We ran r²SCAN+rVV10 on the band of the symmetric Mo-O stretch of O bonded to Mo (one mode per cell) at the reacting site after the step Si-H* + MoO2Cl2 → Si-MoO2Cl* + HCl on Si(111) with each topmost Si atom capped by a single H (cell area 1.2 nm²) (remark: the product may have lower forms) and found that its mean length of the bonds involved in the stretch is 1.687 Å and its Cartesian force constant of the bonded pair projected onto the bond axis is 48.7 eV/Å².

When the band of the O-H stretch of OH bonded to Si (one mode per cell) at the reacting site after the step O-H* + O-Hf(NEtMe)3* → (O)2Hf(NEtMe)2* + HNEtMe (earlier: Hf(NEtMe)4 binds at O-H and loses NEtMe as HNEtMe) on amorphous SiO2 with a surface OH density of 4.1 nm⁻² (cell area 1.5 nm²) is calculated with r²SCAN+rVV10 (remark: one small patch, and a learned potential made the glass; the product may have lower forms), the mean length of the bonds involved in the stretch is 0.965 Å and the Cartesian force constant of the bonded pair projected onto the bond axis is 48.3 eV/Å².

We ran DFT-PBEsol on the band of the O-H stretch of hydrogen-bonded OH bonded to two Al (one mode per cell) at the reacting site after the step O-H* + O-HfCl3* → (O)2HfCl2* + HCl (earlier: HfCl4 binds at O-H and loses Cl as HCl) on hydroxylated α-Al2O3(0001), with 15.3 bridging OH per nm² (1.4 nm² cell) (remark: the product may have lower forms) and found that its mean length of the bonds involved in the stretch is 0.983 Å.

When the band of the O-H stretch of hydrogen-bonded OH bonded to three Mg (2 modes per cell) at the reacting site after the step O-H* + MoO2Cl2 → O-MoO2Cl* + HCl on hydroxylated MgO(111), with 13.1 bridging OH per nm² (cell area 0.9 nm²) is calculated with r²SCAN+rVV10 (remark: the product may have lower forms), the mean length of the bonds involved in the stretch is 0.962 Å, the Cartesian force constant of the bonded pair projected onto the bond axis is 49.0 eV/Å² and the d(H···O) is 2.09 Å.